AgF₆NaZn₂ [P4/mmm] / HSE06 / calculated E_g^dir 4.912 eV
CoPd₂PtTe₆ [R3̄] / r²SCAN / density 8.803 g/cm3 / mean distance to the closest neighbouring atom 2.619 angstrom / unit-cell edge length a 6.947 angstrom / lattice constant c 16.69 angstrom / mean bond length between the Te site and its 4 nearest neighbours 2.716 angstrom